Simulation summary

Ga2In2AsSb3 in Pm | PBE | density of states within about 0.2 eV of the Fermi level: 0.067 states/eV per atom
sibirskite (CaHBO3), biaxially strained by +1% in the (001) plane | PBE | longest distance from Ca to its first shell of neighbours: 2.439 Å | strain normal to the (001) plane: -1.201 %